First-principles data

Task: estimate the PBE0-D3(BJ) result for gaseous TiCl4(NCMe) (NCMe: acetonitrile).
Answer: Ti-L bond length (L bound through Cl) 2.193 angstrom, Ti-L bond length (L bound through N) 2.267 angstrom, IAO net atomic charge on the central titanium atom 1.20 e and Bader charge of the central Ti atom 2.12 e

Task: estimate the r2SCAN + Landauer transport result for Si at the symmetric tilt GB in hcp Ru with boundary plane (11$\bar{2}$3) and tilt axis [1$\bar{1}$00] (substituting for Ru, 1.21 solute atoms per nm²) (remark: this method missed its lab check on pure metals' clean boundaries; may not be converged).
Answer: increase in resistance-area product over the clean boundary 0.021 fΩ m², resistance–area product (RA) 0.670 fΩ m², average electron reflection coefficient 53.9 % and Landauer conductance per unit area 0.8038 ×10¹⁵ S/m²

Task: estimate the r2SCAN-D4//ωB97X-D3(BJ) result for gaseous SiFBr (name: bromofluorosilylene).
Answer: adiabatic ionisation potential (AIP) 9.59 eV

Q: What does DFT (r2SCAN) give for a Ga atom (bonded to 4 O at 1.79 to 1.89 Å) in InGaZnO$_{4}$ in the amorphous phase (defect-free, quenched sample 1) (remark: such values missed their lab check; a learned potential made the glass)?
A: The ⁷¹Ga C_Q is 16.4 MHz and the EFG tensor asymmetry is 0.63.

Q: What does harmonic transition-state theory on rev-vdW-DF2 give for scission of surface-bound CH$_{2}$CH into surface-bound CH$_{2}$ and CH on Cu(111) (remark: this method missed its lab check on barriers)?
A: The log10(k$_{1}$/s⁻¹), forward step, T = 200 °C is -3.8, the log10(k$_{1}$/s⁻¹), forward step, T = 300 °C is -1.0, the log10(k$_{1}$/s⁻¹), forward step, T = 400 °C is 1.1 and the log10 of the reverse reaction rate per site in s⁻¹ at unit coverages and 300 °C is 10.7.

Task: estimate the DFT (LDA) result for perovskite-type CaTiO$_{3}$ ((001) film at +3% biaxial strain, space group Pmn21, pseudocubic axes a ≤ b) (remark: not checked against measurements).
Answer: cell length a 3.880 angstrom, lattice constant b 3.880 angstrom, lattice parameter c 3.695 angstrom, V/f.u. 55.63 Å³ and average bond angle at the anions bridging octahedra 153.0 °

Task: estimate the r2SCAN+rVV10 result for Si(OEt)4 adsorbed on fluorinated monoclinic ZrO2(-111), with 18.0 F per nm² (coverage 0.75 per nm², intact) (remark: the surface is metastable, as it has a lower form; a bond of the surface opens).
Answer: total Bader charge summed over the adsorbate atoms, net of nuclear charge 0.21 e and shift in the local vacuum level above the surface upon adsorption -1.70 eV

Q: What does r2SCAN+rVV10 give for WCl$_{5}$ adsorbed on chlorinated rutile TiO$_{2}$(110) with 2.6 terminal and 2.6 bridging Cl per nm² (coverage 0.87 per nm², intact) (remark: the gap nearly closes, so it's sensitive to the cell and method)?
A: The closest bonding distance of adsorbate Cl to surface Ti is 2.53 angstrom, the closest bonding distance of adsorbate W to surface Cl is 2.51 angstrom and the largest change in d(W–Cl) from the free to the adsorbed molecule is 0.198 angstrom.